Calculated properties

According to r2SCAN+rVV10, the reaction Al(C2H5)2* + F* + C2H6(g) → Al(C2H5)3* + HF(g) at a top Al atom (originally bonded to 3 F and 3 O) on fluorinated α-Al2O3(0001), with 10.2 F per nm² (in a rebuilt form of the surface, 1.37 nm² cell) (remark: not checked against measurements; a state may be metastable; the starting site has a lower form; the surface has many rebuilt forms, and lower ones may exist) has a reaction energy of the ligand's uptake of 2.50 eV.

At the r2SCAN+rVV10 level, the reaction GaCl* + F* + SiCl4(g) → GaCl2* + SiFCl3(g) at a top Ga atom (originally bonded to 6 F) on hexacoordinate site on the (01-12) face of GaF3 (lateral cell area of 2.01 nm²) (remark: not checked against measurements; a state may be metastable) shows a reaction energy of the ligand's uptake of -0.37 eV.

At the RPBE//r2SCAN+rVV10 level, the reaction Co* + HCOOH(g) → Co(HCOO)* + H* (on O) at a top Co atom (originally bonded to 5 O) on CoO(100) at zero adsorbate coverage (lateral cell area of 1.42 nm²) (remark: not checked against measurements) shows a reaction energy of the ligand's uptake of -0.55 eV.

According to ωB97M-V//r2SCAN+rVV10, the reaction Mg* + F* + HBr(g) → MgBr* + HF(g) at a top Mg atom (originally bonded to 5 F) on (110) MgF2 surface (lateral cell area of 1.58 nm²) (remark: not checked against measurements; a state may be metastable) has a reaction energy of the ligand's uptake of 0.92 eV.

At the rev-vdW-DF2//r2SCAN+rVV10 level, the reaction ZnH* + F* + SiH4(g) → ZnH2* + SiH3F(g) at a top Zn atom (originally bonded to 4 F and 1 O) on fluorinated hexagonal wurtzite (P6_3mc) ZnO(10-10) with 11.9 F/nm² (lateral cell area of 1.34 nm²) (remark: not checked against measurements; a state may be metastable; the surface is metastable, as it has a lower form) shows a reaction energy of the ligand's uptake of -0.43 eV.

According to ωB97M-V//r2SCAN+rVV10, the reaction Zr(OCH3)2* + F* + Si(CH3)3(OCH3)(g) → Zr(OCH3)3* + SiF(CH3)3(g) at a top Zr atom (originally bonded to 6 F) on β-ZrF4(100) surface (lateral cell area of 1.54 nm²) (remark: not checked against measurements; a state may be metastable) has a reaction energy of the ligand's uptake of -0.07 eV.

At the RPBE//r2SCAN+rVV10 level, the reaction Sn(OCH3)2* + CH3OH(g) → Sn(OCH3)3* + H* (on O) at a top Sn atom (originally bonded to 5 O) on clean (110) facet of rutile-structured SnO2 (lateral cell area of 1.29 nm²) (remark: not checked against measurements; a state may be metastable; sensitive to the slab's thickness) shows a reaction energy of the ligand's uptake of -0.19 eV.

According to r2SCAN+rVV10, the reaction Al(C2H5)* + F* + C2H6(g) → Al(C2H5)2* + HF(g) at a top Al atom (originally bonded to 5 F) on glassy AlF3 (lateral cell area of 1.39 nm²) (remark: not checked against measurements; a state may be metastable; one site of one small amorphous model) has a reaction energy of the ligand's uptake of 3.20 eV.

At the RPBE//r2SCAN+rVV10 level, the reaction Cu(NH3)* + NH3(g) → Cu(NH3)2* at a top Cu atom (originally bonded to 4 Cl) on (001) CuCl2 surface (lateral cell area of 1.67 nm²) (remark: not checked against measurements; a lower magnetic state may exist; a state may be metastable; its electronic state is in doubt) shows a reaction energy of the ligand's uptake of -0.22 eV.

At the RPBE//r2SCAN+rVV10 level, the reaction Ni(C2H5)* + Cl* + C2H6(g) → Ni(C2H5)2* + HCl(g) at a top Ni atom (originally bonded to 5 Cl) on (10-14) NiCl2 surface (lateral cell area of 1.44 nm²) (remark: not checked against measurements; another spin state is close in energy; includes a rearrangement of the surface; its electronic state is in doubt) shows a reaction energy of the ligand's uptake of 1.08 eV.

At the RPBE//r2SCAN+rVV10 level, the reaction ZrBr* + F* + SiBr4(g) → ZrBr2* + SiFBr3(g) at a top Zr atom (originally bonded to 6 F) on β-ZrF4(-111) surface (lateral cell area of 1.80 nm²) (remark: not checked against measurements; a state may be metastable) shows a reaction energy of the ligand's uptake of 0.40 eV.

At the RPBE//r2SCAN+rVV10 level, the reaction In* + F* + HCl(g) → InCl* + HF(g) at a top In atom (originally bonded to 6 F) on (01-12) InF3 surface (lateral cell area of 1.17 nm²) (remark: not checked against measurements) shows a reaction energy of the ligand's uptake of -0.21 eV.

According to rev-vdW-DF2//r2SCAN+rVV10, the reaction GaCl3* + NH3(g) → GaCl3(NH3)* at a top Ga atom (originally bonded to 3 O) on clean (010) facet of β-Ga2O3 (lateral cell area of 1.37 nm²) (remark: not checked against measurements; a state may be metastable; the surface is metastable, as it has a lower form) has a reaction energy of the ligand's uptake of -0.83 eV.

At the rev-vdW-DF2//r2SCAN+rVV10 level, the reaction AlH* + F* + SiH4(g) → AlH2* + SiH3F(g) at a top Al atom (originally bonded to 4 F and 2 O) on glassy AlOF (for a reconstructed variant of the surface, lateral cell area 1.39 nm²) (remark: not checked against measurements; a state may be metastable; one site of one small amorphous model) shows a reaction energy of the ligand's uptake of 0.97 eV.

At the r2SCAN+rVV10 level, the reaction Cu(CNCH3)* + CNCH3(g) → Cu(CNCH3)2* at a top Cu atom (originally bonded to 3 Cl) on (110) CuCl surface (lateral cell area of 1.60 nm²) (remark: not checked against measurements; the whole slab distorted, so it may not be the real surface) shows a reaction energy of the ligand's uptake of -1.34 eV.

According to HSE06-D3(BJ)//r2SCAN+rVV10, the reaction Al* + F* + HCl(g) → AlCl* + HF(g) at a top Al atom (originally bonded to 3 N and 3 F) on AlN(0001), with three F for every four top Al atoms (lateral cell area of 1.33 nm²) (remark: not checked against measurements; the polar slab has an unscreened field) has a reaction energy of the ligand's uptake of -0.22 eV.

According to HSE06-D3(BJ)//r2SCAN+rVV10, the reaction In(hfac)* + Hhfac(g) → In(hfac)2* + H* (on O) at a top In atom (originally bonded to 5 O) on bare bixbyite-type In2O3(111) (lateral cell area of 1.78 nm²) (remark: not checked against measurements; a state may be metastable) has a reaction energy of the ligand's uptake of -1.47 eV.

According to r2SCAN+rVV10, the reaction Hf* + CO(g) → Hf(CO)* at a top Hf atom (originally bonded to 5 F and 1 O) on am-HfO2 with 6.7 F per nm² of surface (lateral cell area of 1.19 nm²) (remark: not checked against measurements; a state may be metastable; one patch of a glass that a learned potential made; the surface is metastable, as it has a lower form) has a reaction energy of the ligand's uptake of -0.42 eV.

At the r2SCAN+rVV10 level, the reaction Ga* + F* + CH4(g) → Ga(CH3)* + HF(g) at a top Ga atom (originally bonded to 3 N and 3 F) on GaN(0001), with three F for every four top Ga atoms (lateral cell area of 1.40 nm²) (remark: not checked against measurements; the polar slab has an unscreened field) shows a reaction energy of the ligand's uptake of 1.02 eV.

At the ωB97M-V//r2SCAN+rVV10 level, the reaction ScCl2* + F* + HCl(g) → ScCl3* + HF(g) at a top Sc atom (originally bonded to 5 F) on fivefold-coordinated site on ScF3(100) (lateral cell area of 1.62 nm²) (remark: not checked against measurements; a state may be metastable) shows a reaction energy of the ligand's uptake of 0.30 eV.

At the rev-vdW-DF2//r2SCAN+rVV10 level, the reaction Zr(acac)3* + F* + Sn(acac)2(g) → Zr(acac)4* + SnF(acac)(g) at a top Zr atom (originally bonded to already come out onto the surface, 6.4 Å from its site, and has 6 F) on fluorinated monoclinic ZrO2(-111) surface at a F coverage of 18.0 nm⁻² (for a reconstructed variant of the surface, lateral cell area 1.33 nm²) (remark: not checked against measurements; a state may be metastable; crowded by its periodic images; includes a rearrangement of the surface; the surface has many rebuilt forms, and lower ones may exist; the surface is metastable, as it has a lower form) shows a reaction energy of the ligand's uptake of 0.46 eV.

At the RPBE//r2SCAN+rVV10 level, the reaction Ti* + Hacac(g) → Ti(acac)* + H* (on O) at a top Ti atom (originally bonded to 5 O) on bare anatase TiO2(101) (1.55 nm² cell) (remark: not checked against measurements) shows a reaction energy of the ligand's uptake of -0.05 eV.

At the ωB97M-V//r2SCAN+rVV10 level, the reaction Zn(PMe3)* + PMe3(g) → Zn(PMe3)2* at a top Zn atom (originally bonded to 4 Cl) on (100) crystal face of the δ form of ZnCl2 (lateral cell area of 1.82 nm²) (remark: not checked against measurements; a state may be metastable) shows a reaction energy of the ligand's uptake of -0.81 eV.

According to ωB97M-V//r2SCAN+rVV10, the reaction Zn* + F* + Sn(acac)2(g) → Zn(acac)* + SnF(acac)(g) at a top Zn atom (originally bonded to 5 F) on (110) ZnF2 surface (lateral cell area of 1.65 nm²) (remark: not checked against measurements) has a reaction energy of the ligand's uptake of -0.63 eV.